Calculated properties

SevenNet-0 (machine-learned potential) run on Hg2Zn3Se2Te3 (space group Cm), neutral point defect Hg_{Zn} (site 3 of 3), 30-atom cell, μ_i = μ_i(pure element) finished: defect formation enthalpy ΔH_f = 0.83 eV
vdW-DF3-opt1 run on Ti4Ir7Si6 (space group Im-3m), point defect Sc_{Ti}, sublattice concentration 1/8 (remark: doubtful: it includes the strain energy of another functional's geometry) finished: substitution energy = -1.14 eV
PBEsol run on InAlAsSb (110) surface (space group Pmn21), 3.7 Å thick finished: electron affinity = 3.65 eV
revTPSS run on CsNaPb2Br6 (space group R3), neutral Pb vacancy (site 2 of 2), 40-atom cell, from the pure elements (remark: doubtful: it includes the strain energy of another functional's geometry) finished: defect formation enthalpy ΔH_f = 3.62 eV
LDA run on Cu2Al2S3Te (space group C2), As substituting for Te, 1 in 4 (remark: doubtful: it includes the strain energy of another functional's geometry) finished: substitution energy = 0.80 eV
HSE06 run on Hf3Ni4As4 (space group P1), point defect Sn_{As} (site 1 of 4), sublattice concentration 1/12 finished: substitution energy = 1.42 eV
HSE06 run on ordered Cs0.4Li0.6Br (space group C2/m) finished: computed E_g^dir = 5.552 eV
PBEsol run on Rb2NaMnH6 (space group P-3m1), neutral point defect V_{Mn}, cell size N_atoms = 60 (remark: doubtful: differences from other cells or methods may come from unequal k-meshes, smearings or other settings) finished: largest atomic spin magnetic moment = 2.358 μB
HSE06 run on Ti3CoPd2 (space group P4/mmm) (remark: doubtful: it includes the strain energy of another functional's geometry) finished: E_form = -0.53 eV per atom
N12 run on Sb8Se5STe6 (space group Cm) (remark: doubtful: it includes the strain energy of another functional's geometry) finished: E_form = -0.13 eV per atom
r2SCAN+D3(BJ)-ATM run on Ag2HgSnS3Se (space group Cm), point defect O_{S} (site 1 of 2), sublattice concentration 1/12 (remark: doubtful: it includes the strain energy of another functional's geometry) finished: substitution energy = -0.42 eV
PBEsol run on MgTi (space group P4/nmm) finished: density of states within about 0.2 eV of the Fermi energy = 0.587 states/eV per atom, Fermi-surface average of v_F = 2.918 10⁵ m/s
PBEsol run on Sc3O (space group R-3c) finished: stiffness matrix element C33 = 179.9 GPa, stiffness matrix element C44 = 57.95 GPa, ν_VRH = 0.267, v_L (polycrystal) = 6.662 km/s, polycrystalline transverse sound velocity = 3.758 km/s, Debye characteristic temperature from elastic data = 482.4 K
r2SCAN+D4 run on Ca2Zn3Al (space group P63/mmc) finished: density of states within about 0.4 eV of the Fermi energy = 0.350 states/eV per atom
r2SCAN+SOC run on SrZn2Ge2 (space group P4/nmm), (100) surface, 4.3 Å film finished: surface formation energy = 0.81 J m⁻²
PBEsol run on ordered In0.5Al0.5Sb (100) surface (space group P-4m2), 15.7 Å thick finished: electron affinity = 4.15 eV